DFT results

* RhAl6 (Cmcm, orthorhombic): r2SCAN meta-GGA ε_2 at 0.5 eV excluding the intraband (Drude) term 91, ε_2 at 0.75 eV excluding the intraband (Drude) term 70, ε_2 at 1 eV excluding the intraband (Drude) term 54, ε_2 at 1.25 eV excluding the intraband (Drude) term 53, ε_2 at 1.5 eV excluding the intraband (Drude) term 47, ε_2 at 2 eV excluding the intraband (Drude) term 39
* Sc5SnSe4 (I4/m, tetragonal): r2SCAN meta-GGA ε_2 at 0.5 eV excluding the intraband (Drude) term 22, ε_2 at 0.75 eV excluding the intraband (Drude) term 6.6, ε_2 at 1 eV excluding the intraband (Drude) term 3.7, ε_2 at 1.25 eV excluding the intraband (Drude) term 3.7, ε_2 at 1.5 eV excluding the intraband (Drude) term 5.2, ε_2 at 2 eV excluding the intraband (Drude) term 9.8
* LaPt3Sn (P4mm): r2SCAN meta-GGA ε_2 at 0.5 eV excluding the intraband (Drude) term 20, ε_2 at 0.75 eV excluding the intraband (Drude) term 21, ε_2 at 1 eV excluding the intraband (Drude) term 29, ε_2 at 1.25 eV excluding the intraband (Drude) term 34, ε_2 at 1.5 eV excluding the intraband (Drude) term 27, ε_2 at 2 eV excluding the intraband (Drude) term 24
* LaMgAg2Al (I-4m2): r2SCAN meta-GGA ε_2 at 3 eV excluding the intraband (Drude) term 7.6, ε_2 at 5 eV excluding the intraband (Drude) term 5.7